Calculated properties

r2SCAN+U+rVV10 gives Cs3RbV2Br9 in C2/m, No. 12 an average volume of cesium atoms by Bader partitioning of 39.8 Å3, an average volume of rubidium atoms by Bader partitioning of 26.7 Å3, an average volume of vanadium atoms by Bader partitioning of 11.3 Å3 and an average volume of bromine atoms by Bader partitioning of 38.2 Å3.